Simulation summary

According to r2SCAN+U, Ho2CoPa4O14 in C2 has a volume of 12.6 Å³/atom.

At the r2SCAN meta-GGA level, Ag2CdO4 in P-1 shows a volume of 14.8 Å³/atom.

At the r2SCAN meta-GGA level, NaTaSe3 in Cmc21 shows a volume of 27.5 Å³/atom.

At the r2SCAN meta-GGA level, LaRh2Sn2 in P4/nmm shows a volume of 21.8 Å³/atom.